Calculated properties

Within r²SCAN molecular dynamics, the recoil ejection of Hf(NH2) from the surface of aminated m-HfO2(001) with 3.8 NH2 and 3.8 OH per nm², all in bridging positions (outward-normal kick to the whole Hf(NH2) group incl. shared ligands, 5 Hf-O and 1 N-Hf bonds to the surface, Hf 2.15 Å below the highest atom, 1.06 nm² cell, 0 K, one trajectory, 14.65 eV recoil, departing fragment = kicked atoms plus ligands that stayed on them, minus any that broke away) (remark: may be off, as the trajectory didn't conserve energy well) is found to have a highest inward force on the departing fragment of 5.96 eV/Å and a Δz of the departing fragment at the maximum restoring force of 0.49 Å.